## Hf2Zr2C3N (R3m)
MACE-MPA-0 (machine-learned potential) results
lowest optical phonon at the zone centre (negative if imaginary): 92.72 cm⁻¹

## TaGeC2 (P63mc)
DFT-r2SCAN results
lowest optical phonon at the zone centre (negative if imaginary): 52.92 cm⁻¹

## Mg<sub>2</sub>HgS<sub>2</sub>Se (P3m1)
vdW-DF results
lowest optical phonon at the zone centre (negative if imaginary): 28.50 cm⁻¹

## YbMg<sub>2</sub>Bi<sub>2</sub> (P-3m1), (0001) plane strained biaxially by -1.2%
SevenNet-0 (machine-learned potential) results
lowest optical phonon at the zone centre (negative if imaginary): 49.36 cm⁻¹